ωB97X-D3(BJ) gives gaseous HfH4 a permanent dipole moment of 0.01 D.
r2SCAN+rVV10 predicts that single Sn atom on free-standing monolayer 1H-MoTe2 with a single Mo vacancy (remark: not checked against measurements; leaving the opening costs more) has a through-sheet diffusion barrier from the deepest site of 1.93 eV.
ωB97M-V//r2SCAN+rVV10 gives GaN(0001) with NH2 on three of every four top Ga atoms and NH3 on the fourth, with adsorbed SF6 (adsorbed without dissociation, 0.95/nm²) (remark: not checked against measurements; the slab has an unscreened polarization field) an adsorption energy (negative if bound) of -0.24 eV.
r2SCAN gives an O atom (bonded to 1 Ga and 3 Zn; 3.60 Å from the defect) at interstitial H (charge -1; as H on metal; nearest metals Zn at 1.6 Å, Zn at 1.6 Å, Ga at 3.0 Å, Zn at 3.5 Å and Zn at 3.6 Å) in amorphous Ga-Zn mixed oxide with a molar Ga-to-Zn ratio of 1:2 (remark: such values missed their lab check; a learned potential made the glass; usually not the lowest form at this charge; includes a lasting rearrangement of the glass) a ¹⁷O C_Q of -2.72 MHz and an EFG asymmetry parameter η of 0.49.
r2SCAN+rVV10 gives the band of the Si-O stretch of OH bonded to Si (mixed with the bend of OH bonded to Si; motion of the slab's own bonds; the higher in wavenumber of 2 such; one mode per cell) at the reacting site before the step O-H* + O-SiCl3* → (O)2SiCl2* + HCl (earlier: SiCl4 binds at O-H and loses Cl as HCl) on a-SiO2 (4.1 OH/nm²) (1.5 nm² surface cell) (remark: not checked against measurements; one small patch, and a learned potential made the glass) an infrared intensity I⊥ (per cell, field perpendicular to the surface plane) of 7.7 km/mol.
ωB97M-V//r2SCAN+rVV10 gives HNMe2 adsorbed on fluorinated MgO(111), with 13.1 bridging F per nm² (adsorbed without dissociation, 1.09/nm²) (remark: not checked against measurements) an adsorption energy (negative if bound) of -0.34 eV.
PBEsol (partly with r2SCAN force constants) + T-matrix and Boltzmann transport gives a Ti_i center in cubic BN (with 1 × 10²⁰ cm⁻³ of charge-neutral defects) (remark: the same calculation in r2SCAN missed its lab check; from a small supercell, whose images affect the defect strongly) a lattice contribution to thermal conductivity at 300 K including boundary scattering with Lb = 20 nm of 48.0 W m-1 K-1, a lattice contribution to thermal conductivity at 300 K including boundary scattering with Lb = 100 nm of 97.8 W m-1 K-1 and a lattice contribution to thermal conductivity at 300 K including boundary scattering with Lb = 1000 nm of 161 W m-1 K-1.
harmonic transition-state theory on r2SCAN+rVV10//rev-vdW-DF2 gives MoNBr3* decomposition to MoNBr2* + Br* over Mo/N-terminated β-Mo2N(001) (remark: the same calculation in rev-vdW-DF2 missed its lab check on barriers) a log₁₀ of the forward rate constant kf (s⁻¹) at 200 °C of 12.2, a log₁₀ of the forward rate constant kf (s⁻¹) at 300 °C of 12.2, a log₁₀ of the forward rate constant kf (s⁻¹) at 400 °C of 12.3 and a 300 °C reverse rate constant per site at unit coverages, log10(k/s⁻¹) of 11.5.
r2SCAN+rVV10 gives a (001)-oriented ferroelectric PbZr0.5Ti0.5O3 film (P4mm) sandwiched between short-circuited nickel-terminated NiAl(001) electrodes (16 cation planes thick, ending in (Zr,Ti)O2 below and PbO above, ordered alloy, CsCl-type NiAl strained to fit the film, abrupt single-domain model, polarized away from the top interface, at the interface that the polarization points toward) (remark: not checked against measurements) a number of contacts per unit area between film Ti and electrode Al atoms of 3.1 per nm², a min. contact length (film Ti to electrode Al) of 3.20 Å and an interatomic distance averaged over Ti(film)···Al(electrode) contacts of 3.20 Å.
PBEsol gives the band of the symmetric Si-Cl stretch of Cl bonded to Si (mixed with the Hf-O stretch of O bonded to three Hf and Si; skeletal bend at Si bonded to two Cl, two O and Si; the lower in wavenumber of 2 such; one mode per cell) at the reacting site after the step O-H* + Si2Cl6 → O-Si(SiCl3)Cl2* + HCl (SiCl3 = trichlorosilyl) on hydroxylated monoclinic HfO2(-111), with 2.3 terminal OH and 2.3 bridging OH per nm² (1.3 nm² cell) (remark: such values missed their lab check in r2SCAN+rVV10; the product may have lower forms) a harmonic frequency of 403 cm⁻¹.
PBEsol on rescaled r2SCAN geometries gives Ar trapped at a vacancy in Pt (Fm-3m) (vacancies in equilibrium, under 1 bar of Ar, if no compound forms) (remark: not checked against measurements; run without spin, though r2SCAN would give the crystal moments) a log10 of the argon solubility (atoms per host atom) at 100 °C of -84.9, a log10 of the argon solubility (atoms per host atom) at 400 °C of -50.1 and a log10 of the argon solubility (atoms per host atom) at 800 °C of -33.9.
r2SCAN gives a-In-Ga-Zn-O (In:Ga:Zn = 1:2:1) containing an O_i defect (at a site where it rests at charge 0 as a peroxide ion, with O bonded to In at 2.11 Å, In at 2.21 Å, and O bonded to Zn at 2.03 Å, Zn at 2.21 Å, In at 2.25 Å, Fermi level at the conduction band minimum, against ½O2) (remark: a learned potential made the glass; not checked against measurements, and a related check on crystals missed; one site in one model) a formation energy at charge 0 of 0.50 eV and a formation energy at charge -2 of -0.83 eV.